DFT results

| Crystal | Case | Method | Remark | Result |
|---|---|---|---|---|
| the gas-phase dissociation TaCl3Br2⁻ → TaCl3Br⁻ + Br | - | ωB97M-V//ωB97X-D3(BJ) | not checked against measurements; far from the other functionals; a ground state's spin is unsure | energy change on dissociation at 0 K 3.56 eV |
| CHNH2* → NH2* + CH* on TaN(10-11) (ε phase, N-term.) | - | harmonic transition-state theory on r2SCAN+rVV10//rev-vdW-DF2 | the same calculation in rev-vdW-DF2 missed its lab check on barriers | log10 of the forward rate constant in s⁻¹ at 200 °C 9.2; log10 of the forward rate constant in s⁻¹ at 300 °C 9.9; log10 of the forward rate constant in s⁻¹ at 400 °C 10.4; log10 of the backward rate constant in site⁻¹ s⁻¹ at 300 °C and unit coverages -5.7 |
| polar orthorhombic (Pca21) ZrO2 with Sr on 3.12% of the cation sites and compensating vacancies on 1.56% of the O sites | (001) film at -3% biaxial strain, one quasi-random Zr31SrO63 cell, single domain, axis 1 the long one and 3 along the polarization as counted from fluorite | r2SCAN | not checked against measurements; functionals disagree widely | piezoelectric constant e33 -0.45 C/m² |
| solid Cu(C11H19O2)(C8H18Si2) (C11H19O2 has SMILES CC(C)CC(=O)C=C([O-])C(C)(C)C, C8H18Si2 has SMILES C[Si](C)(C)C#C[Si](C)(C)C) | molecular crystal, space group P21/c, 4 formula units per primitive cell | PBE0-D4//rev-vdW-DF2 | the same calculation in rev-vdW-DF2 missed its lab check on differences between like compounds; melting and decomposition are ignored; this method overstates metal-organics' vapor pressures, on average over tenfold; a very soft mode may overstate the entropy and pressure | log10 VP (Pa, 25 °C) -0.8; log10 VP (Pa, 75 °C) 2.3; log10 VP (Pa, 125 °C) 4.6; log10 VP (Pa, 175 °C) 6.3; temperature at which the vapour pressure of the solid reaches 1 Torr 345 K |
| gaseous Zn(SiH3)⁻ | singlet, anion of: (silyl)zinc | ωB97X-D3(BJ) | - | Hirshfeld partial charge on zinc -0.38 e; q_Hirshfeld(SiH3) -0.62 e |
| gas-phase dissociative ionization e⁻ + SbMe3 → SbMe2 + CH3⁺ + 2 e⁻ | - | ωB97M-V//ωB97X-D3(BJ) | not checked against measurements | thermochemical threshold at 0 K 12.24 eV |
| the reaction SiF2I* → SiFI* + F* on Ni/Si-terminated NiSi(111) | - | harmonic transition-state theory on optB88-vdW//rev-vdW-DF2 | the same calculation in rev-vdW-DF2 missed its lab check on barriers; the surface itself rearranges; an adsorbate has partly split | log10 of the backward rate constant in site⁻¹ s⁻¹ at 300 °C and unit coverages 2.2 |
| clean (0001) surface of ruthenium | reaction Hf(NMe2)4 → C8H23HfN4* + H* (by C-H scission; Hf(NMe2)4 = tetrakis(dimethylamido)hafnium) at a full inhibitor layer of iodoethane (bound by EtI → C2H4* + I* + ½ H2; 2.5 per nm²), less one molecule per cell,, 1.57 nm² cell, gas at 10 Pa | transition-state theory on optB88-vdW//r2SCAN+rVV10 | not checked against measurements; no path to this product was searched; the inhibitors move aside, over an unknown barrier; with estimated vibrations | decadic logarithm of the reverse reaction rate constant, k in s⁻¹, at 250 °C 8.4 |
| gas-phase reaction [InCl2Br]2 → 2 InCl2Br | - | a collision-limit estimate on CCSD(T)//PBE0-D3(BJ) | not checked against measurements | upper-bound log10 k(p→∞) at 200 °C, with k in s⁻¹ 5.3; upper-bound log10 k(p→∞) at 300 °C, with k in s⁻¹ 7.8; upper-bound log10 k(p→∞) at 400 °C, with k in s⁻¹ 9.5 |
| gas-phase oxidative addition Ru(cymene) + HI → RuH(cymene)I | cymene: p-cymene | PW6B95-D3(BJ)//ωB97X-D3(BJ) (ωB97X-V for some structures) | the same calculation in ωB97M-V missed its lab check on activation energies | H(TS) − H(separated reactants) at 298 K on the triplet (S = 1) surface -66.5 kJ/mol |
| lithium- and niobium-codoped wurtzite GaN, with 12.5% and 12.5% of cation sites occupied, respectively | stress-free, one quasi-random Ga36Li6Nb6N48 cell, single domain | r2SCAN | not checked against measurements; the gap is narrow, which makes responses unsure; functionals disagree widely | piezoelectric constant e33 -0.49 C/m² |
| O vacancy close to the Si(001)/HfO2 interface | 2.7 Å into the amorphous HfO2 from interface 1, the upper (001) face of Si against HfO2, at a site bonded to 3 Hf | HISS | one site in one model; one charge is only metastable; a nearby site is lower; a lower state of another sort isn't counted; not converged with the cell's size; a lower structure may be missing; the same calculation in HSE06 missed its lab check | Fermi energy relative to the Si VBM at which charge states +2 and +1 are equally stable 1.84 eV; Fermi energy relative to the Si VBM at which charge states +2 and 0 are equally stable 1.69 eV |
| the gas-phase dissociative ionization e⁻ + CF3CHFCHF2 → CHF2CHCF3⁺ (rearranged) + F + 2 e⁻ | parent molecule: 1,1,1,2,3,3-hexafluoropropane | ωB97M-V//ωB97X-D3(BJ) | - | thermochemical threshold at 0 K 13.69 eV |
| amorphous SiO2 slab with 4.1 Si-bound CH3 groups per nm² of surface | etch step (*O)2Si(CH3)2 + HF(g) + HF(g) → (*O)2SiF(CH3) + CH4(g) + HF(g) (HF replacing CH3, with a second HF as the proton's relay), at the Si that starts bonded to O at 1.64, O at 1.65, C at 1.84 and C at 1.85 Å, whose 1.85 Å bond breaks, 1.45 nm² cell | HSE06-D3(BJ)//r2SCAN+rVV10 with a ωB97M-V cluster correction | not checked against measurements; may include the release of crowding strain; one patch of a glass that a learned potential made; one site of one small amorphous model | ΔE (separated reactants → separated products) -1.59 eV; reaction energy before product desorption (relative to isolated reactants) -2.09 eV |
| single Mo adatom on a single pseudomorphic layer of Ag on W(110) | - | transition-state theory on RPBE with r2SCAN+rVV10's prefactor | not checked against measurements; the clean slab's structure differs between functionals; the added element's arrangement is assumed; only a scale, as the barrier is under 3 kT | per-path rate constant for hopping in the lowest-barrier direction at 400 °C 8.8e+10 s⁻¹ |
| heterobilayer with GaSe-structured AlS on top of polar α-In2Se3 | 2×2 on √3×√3 cells, rotated by 30°, the polar layer strained to fit, the polar layer's dipole towards GaSe-type AlS, which lies on its fourfold side | rev-vdW-DF2 | not checked against measurements | interlayer binding energy 12.81 meV/Å²; vertical separation between the closest atomic planes of neighboring layers 3.400 Å; V(top vacuum) − V(bottom vacuum) 1.193 V |